zinc-blende HgSe [F-43m], +1.5% biaxial strain in the (001) plane | Stillinger-Weber (force field) | energy difference ΔE with respect to the unstrained lattice 2.395 meV atom⁻¹ | avg. in-plane stress (+ = tension) 0.899 GPa
tetragonal LaGaAs [#119], -3% biaxial strain in the (100) plane | PBEsol (remark: doubtful) | energy difference ΔE with respect to the unstrained lattice 12.67 meV atom⁻¹